First-principles data

NiCu<sub>4</sub>Al<sub>5</sub> in P4/mmm, (110) surface, 8.3 Å film | PBEsol | surface energy: 1.15 J/m²
HfPtNi<sub>4</sub> in F-43m, Au<sub>Pt</sub> center, 1 in 4 | AM05 (remark: doubtful: it includes the strain energy of another functional's geometry) | substitution energy: 0.37 eV